DFT results

GGA-PBE run on AuSbO2 (R-3m) finished: V/N = 18 Å³ per atom
SevenNet-l3i5+D3(BJ) (machine-learned potential) run on TaScCl8 (P2) finished: frequency of the lowest Γ-point optical mode (negative values denote imaginary frequencies) = 43.39 cm^-1
GGA-PBE run on HfTiN2 (P4/mmm), +2% biaxial strain in the (001) plane finished: mean density of states in a window of roughly ±0.2 eV centred on E_F = 0.433 states/eV per atom, average band velocity magnitude at E_F = 7.045 10⁵ m/s, mean biaxial stress (tension positive) = 10.42 GPa
GGA-PBE run on Al2LuYO6 (P-3m1), (0001) in-plane biaxial strain of +0.8% finished: ε_zz (z normal to the (0001) plane) = -0.834 %
PET-MAD-S 1.6 (machine-learned potential) run on GaInN2 (P3m1) finished: C44 = 62.59 GPa, isotropic Poisson ratio (VRH) = 0.299, empirically estimated Vickers hardness = 11.14 GPa, polycrystalline longitudinal elastic wave velocity v_l = 6.258 km/s, transverse elastic wave velocity in the polycrystal = 3.352 km/s, θ_D from the mean sound velocity = 468.8 K
PET-MAD-S 1.6 (machine-learned potential) run on Ga3SbN4 (P3m1) finished: formation enthalpy = -0.2 eV per atom
r2SCAN meta-GGA run on NiCoRu (I4mm) (remark: doubtful) finished: net magnetic moment μ = 0.9 μB per atom
GGA-PBE run on Fe2LuO4 (C2/m), (001) in-plane biaxial strain of +1% finished: longest Fe–neighbour distance in the first coordination sphere = 2.168 angstrom, ε_zz (z normal to the (001) plane) = -1.248 %
GGA-PBE run on Hf2ZrSe6, sheet (remark: doubtful: it includes the strain energy of another functional's geometry) finished: formation enthalpy = -1.3 eV per atom
PET-MAD-S 1.6 (machine-learned potential) run on ZrSiC2 (P3m1) finished: V/N = 13 Å³ per atom
GGA-PBEsol run on PtCoO2 (R-3m), -4.5% uniaxial strain along [11-20], other dimensions held finished: mean density of states in a window of roughly ±0.2 eV centred on E_F = 0.206 states/eV per atom, applied uniaxial stress (σ > 0 for tension) = -20.39 GPa
GGA-PBE run on CuCeGeH (P-3m1) finished: C33 = 116.7 GPa, C44 = 69.33 GPa, isotropic Poisson ratio (VRH) = 0.220, polycrystalline longitudinal elastic wave velocity v_l = 4.825 km/s, transverse elastic wave velocity in the polycrystal = 2.892 km/s, θ_D from the mean sound velocity = 380.5 K